| Crystal | Symmetry | Case | Theory | Remark | Result |
|---|---|---|---|---|---|
| zinc indium telluride | I-42m | - | r2SCAN+rVV10 | - | m* of holes parallel to the (001) plane 0.45 m₀; m_h* along c 0.53 m₀ |
| Cs₄Ac₃BiS₈ | R-3m | - | r2SCAN+rVV10 | - | atomic volume 33.5 Å³ per atom |
| La12AgIn3 | P4/mmm | - | r2SCAN | - | ħω_p 2.73 eV; √⟨v_F²⟩ 2.84 ×10⁵ m/s; product of resistivity and mean free path 21.1 ×10⁻¹⁶ Ω m²; lowest Drude plasma frequency 2.33 eV; largest principal value of ω_p 2.91 eV; electrical resistivity times electron mean free path (ρ·λ) for transport along the best axis 18.7 ×10⁻¹⁶ Ω m² |
| Sn₃Te₂S | C2/c | - | r2SCAN+rVV10 | - | bandgap calculated with spin–orbit coupling (SOC) 0.00 eV |
| TlFe₂SnO₆ | P1 | - | r2SCAN+U | - | mean Bader basin volume V_Bader of Tl 15.7 Å³; mean Bader basin volume V_Bader of Fe 8.7 Å³; mean Bader basin volume V_Bader of Sn 10.5 Å³; mean Bader basin volume V_Bader of O 12.4 Å³ |
| EuAgTiO₄ | Pbcm | - | r2SCAN | - | Ag 4d partial density of states at the Fermi level per eV per Ag atom 0.001; Eu 5d partial density of states at the Fermi level per eV per Eu atom 0.002; Eu 4f partial density of states at the Fermi level per eV per Eu atom 0.26; Ti 3d partial density of states at the Fermi level per eV per Ti atom 0.001; O 2p partial density of states at the Fermi level per eV per O atom 0.011 |
| CaCu₂Si | R3m | - | r2SCAN | - | Cu 3d orbital occupancy per atom 9.8; DOS-weighted average of E − E_F over occupied Cu 3d states -3.62 eV; Si 3p orbital occupancy per atom 3.9; DOS-weighted average of E − E_F over occupied Si 3p states -3.29 eV |
| ordered Cs₀.₅K₀.₅BF₄ | R-3m | - | r2SCAN | - | F 2p orbital occupancy per atom 5.6; mean energy of the filled fluorine 2p states measured from the valence band edge -1.66 eV |
| Mg₈RuAu₂ | Immm | - | r2SCAN | - | ε_1 at 633 nm -5.3; Im(ε) at 633 nm 20 |
| ScRh₃In₂ | P-3m1 | - | r2SCAN | - | atomic volume 16.4 Å³ per atom |
| TlAgPuCl₆ | P-31c | - | r2SCAN+rVV10 | - | theoretical electronic band gap 0.52 eV |
| FeCo₂ | C2/m | - | r2SCAN | - | ħω_p 6.89 eV; √⟨v_F²⟩ 5.52 ×10⁵ m/s; product of resistivity and mean free path 7.61 ×10⁻¹⁶ Ω m²; lowest Drude plasma frequency 6.75 eV; largest principal value of ω_p 6.99 eV; electrical resistivity times electron mean free path (ρ·λ) for transport along the best axis 6.80 ×10⁻¹⁶ Ω m² |
| Ru₂HfSi | Cmcm | - | r2SCAN | - | magnitude of the Hf quadrupole coupling constant 641 MHz; highest Hf NQR frequency 131 MHz; V_zz at the Si nucleus 2.33 ×10²¹ V/m²; η of the EFG at Si 0.74 |
| CoHPO₃·H₂O | Pca2₁ | - | r2SCAN+U+rVV10 | - | bulk modulus B 54 GPa |
| CsRb₂AlBi₂ | Ibam | - | r2SCAN+rVV10 | - | electron effective mass m_n* (density of states) 0.12 m₀; N_C (300 K) 1e+18 cm⁻³; energy of the next conduction band above the lowest one 1.17 eV; hole effective mass 0.83 m₀; hole DOS effective mass 1.3 m₀; effective DOS N_v (T = 300 K) 3.7e+19 cm⁻³ |
| ScRhGaAl₄ | P4/mmm | - | r2SCAN | - | ΔE_f -0.68 eV atom⁻¹ |
| PtAuF₆ | C2/c | - | r2SCAN | - | electron effective mass m_n* (density of states) 13 m₀; N_C (300 K) 1.2e+21 cm⁻³; splitting between the lowest CB and the next like-spin CB 0.00 eV; absolute energy difference between the majority- and minority-spin conduction band edges 1.78 eV; hole effective mass 3.6 m₀; hole DOS effective mass 4.2 m₀ |
| Y₂HfPd₉ | P4/mmm | - | r2SCAN | - | bandgap calculated with spin–orbit coupling (SOC) 0.00 eV |
| Pd₅AlI₂ | I4/mmm | - | r2SCAN+rVV10 | - | ε_1 at 633 nm 3.5; Im(ε) at 633 nm 25 |
| Cu₂CdGeSe₂S₂ | C2 | - | r2SCAN | - | mean Bader basin volume V_Bader of Cu 14.6 Å³; mean Bader basin volume V_Bader of Cd 20.5 Å³; mean Bader basin volume V_Bader of Ge 15.1 Å³; mean Bader basin volume V_Bader of Se 28.4 Å³; mean Bader basin volume V_Bader of S 24.7 Å³ |
| Y₃Al₄ | Immm | - | r2SCAN | - | single-crystal elastic constant C44 63.8 GPa; single-crystal elastic constant C55 54.0 GPa; single-crystal elastic constant C66 78.5 GPa |
| La4Ir2Sn3Ge2 | C2/m | - | r2SCAN | - | Sn 5s orbital occupancy per atom 1.4; DOS-weighted average of E − E_F over occupied Sn 5s states -7.43 eV; Sn 5p orbital occupancy per atom 2.7; DOS-weighted average of E − E_F over occupied Sn 5p states -2.19 eV; Ge 4s orbital occupancy per atom 1.4; DOS-weighted average of E − E_F over occupied Ge 4s states -8.68 eV |
| V₂Se₃ | C2/m | - | r2SCAN+rVV10 | - | single-crystal elastic constant C44 54.0 GPa; single-crystal elastic constant C55 5.0 GPa; single-crystal elastic constant C66 13.2 GPa; single-crystal elastic constant C15 1.3 GPa; single-crystal elastic constant C25 1.6 GPa; single-crystal elastic constant C35 -1.5 GPa |
| IrCu₄Zn₄ | I4/mmm | - | r2SCAN | - | electronic density of states N(E_F) with SO coupling 0.33 per eV per atom; cohesion energy calculated with SO coupling 3.20 eV atom⁻¹ |
| MgRhPt | Imma | - | r2SCAN | - | electronic density of states N(E_F) with SO coupling 0.51 per eV per atom; cohesion energy calculated with SO coupling 4.48 eV atom⁻¹ |
| La₂NiTiS₅ | Cmc2₁ | - | r2SCAN | - | magnitude of the Ti quadrupole coupling constant 24.5 MHz; highest Ti NQR frequency 4.87 MHz |
| Y₁₂Ni₆Sn | Im-3 | - | r2SCAN | metallic, and in good metals electrons carry most of the heat | bulk/shear modulus ratio 2.12; longitudinal sound velocity 4.22 km s⁻¹; shear wave velocity 2.27 km s⁻¹; Debye velocity 2.53 km s⁻¹; Debye temp. 260 K; minimum lattice thermal conductivity κ_min 0.58 W/m·K |
| LiSn₂Br₆ | Pnnm | - | r2SCAN+rVV10 | - | σ_abs/V for a small spherical nanoparticle in water at λ = 400–700 nm 2.6 μm²/μm³; σ_abs/V for a small spherical nanoparticle in water at λ = 700–1350 nm 2.8 μm²/μm³ |
| Cs₂P₃ | Fmmm | - | r2SCAN+rVV10 | - | ΔE_f -0.62 eV atom⁻¹ |
| CaMnIn₄S₈ | R3m | - | r2SCAN | - | DOS-weighted average of E − E_F over occupied S 3p states -2.89 eV |
| Rb₂CoCrSe₄ | Fddd | - | r2SCAN+rVV10 | - | Rb 4p orbital occupancy per atom 6.0; mean energy of the filled rubidium 4p states measured from the valence band edge -11.31 eV; Co 3d orbital occupancy per atom 7.5; mean energy of the filled cobalt 3d states measured from the valence band edge -3.11 eV; Cr 3d orbital occupancy per atom 5.0; mean energy of the filled chromium 3d states measured from the valence band edge -2.64 eV |
| Ta₆PdAu | Pm-3 | Mössbauer hyperfine parameters of 197Au | r2SCAN | - | Au quadrupole splitting 0.00 mm/s |